At the optB88-vdW//r2SCAN+rVV10 level, the reaction O-H* + MoOF4 → O-MoOF3* + HF on methylated amorphous SiO2 (a model of SiOCH), with 2.8 Si-CH3 and 1.4 OH per nm² (1.45 nm² cell) (remark: r2SCAN+rVV10 missed its lab check on barriers; one patch of a glass that a learned potential made; the slab may have a lower form) shows a barrier height measured from the adsorbed state of 0.81 eV and a transition-state energy relative to the separated reactants of -0.07 eV. At the r2SCAN+rVV10 level, the reaction BCl3(g) + H* → BCl2* + HCl(g) (exchange with a surface group; the two bonds swap partners) at a surface Si atom that is rebonded to a step on H-covered Si(001)-2×1 with rebonded SB steps (4.73 nm² cell) (remark: not checked against measurements) shows a ΔE‡ (from the adsorbed state) of 1.39 eV, a transition-state energy relative to the separated reactants of 1.10 eV, an energy barrier of the reverse surface reaction, from adsorbed products of 0.67 eV and an E_a,overall incl. desorption (largest energy increase from any state to a later one) of 1.39 eV.